1:2 ordered perovskite Ba3MgTa2O9 by DFT (r2SCAN) (remark: of the electrons alone, at long wavelengths) => birefringence magnitude 0.0228
BaMgF4 (space group Cmc21, orthorhombic) by DFT (r2SCAN) (remark: of the electrons alone, at long wavelengths) => birefringence magnitude 0.0281